Calculated properties

With r2SCAN, we obtain for K2Si3S7 (space group P1) a magnetic moment of 0.00 μ_B/atom.